[PET-OMat-S (machine-learned potential)] Hg5Se4Te [R3m] (remark: without LO-TO splitting): highest-frequency Γ mode without LO–TO splitting = 160 1/cm
[r2SCAN] BaAg2S2 [I41/amd] (remark: without LO-TO splitting): highest-frequency Γ mode without LO–TO splitting = 332 1/cm
[PET-OMat-S (machine-learned potential)] NaSbSe2 [#166], ε_biax = -1.5% in the (11-20) plane (remark: without LO-TO splitting): highest-frequency Γ mode without LO–TO splitting = 184 1/cm
[r2SCAN] HgZn2Se3 [#44] (remark: without LO-TO splitting): highest-frequency Γ mode without LO–TO splitting = 219 1/cm
[r2SCAN] Ca3Ga2P4 [#15] (remark: without LO-TO splitting): highest-frequency Γ mode without LO–TO splitting = 377 1/cm
[PBEsol] V2Cr3 [#139], ε_biax = +0.5% in the (110) plane (remark: without LO-TO splitting): highest-frequency Γ mode without LO–TO splitting = 334 1/cm
[HSE06] SnGeSiO6 [#149], ε_biax = -3% in the (0001) plane (remark: without LO-TO splitting): highest-frequency Γ mode without LO–TO splitting = 837 1/cm
[PBEsol] VPd [#51] (remark: without LO-TO splitting): highest-frequency Γ mode without LO–TO splitting = 245 1/cm
[rVV10] HfPt2S6 [#148] (remark: without LO-TO splitting): highest-frequency Γ mode without LO–TO splitting = 325 1/cm
[PET-OMat-S (machine-learned potential)] C49 zirconium disilicide (remark: without LO-TO splitting): highest-frequency Γ mode without LO–TO splitting = 422 1/cm
[PBEsol] Ga3In2As4Sb [#160] (remark: without LO-TO splitting): highest-frequency Γ mode without LO–TO splitting = 251 1/cm
[PET-OMat-S (machine-learned potential)] VWAgPt [#47] (remark: without LO-TO splitting): highest-frequency Γ mode without LO–TO splitting = 213 1/cm
[PBEsol] Rb4RuO4 [#12], shear strain of +1.12% between the [100] and [010] directions (remark: without LO-TO splitting): highest-frequency Γ mode without LO–TO splitting = 687 1/cm
[r2SCAN] wolframite-type gallium tantalate [#13], ε_[100] = -0.5%, uniaxial (remark: without LO-TO splitting): highest-frequency Γ mode without LO–TO splitting = 843 1/cm
[r2SCAN] Cu3Ag [I4/mmm], on the lattice of Cu3In (remark: without LO-TO splitting): highest-frequency Γ mode without LO–TO splitting = 193 1/cm
[GFN1-xTB (tight binding)] MoS3 (molybdenum trisulfide) [#74], ε_biax = +1% in the (001) plane (remark: without LO-TO splitting): highest-frequency Γ mode without LO–TO splitting = 413 1/cm